Simulation summary

Compound & Space group & Theory & Volume [Å³/atom] \\
\hline
Pt4NiCd & P4/mmm & MACE-MPA-0 (machine-learned potential) & 15 \\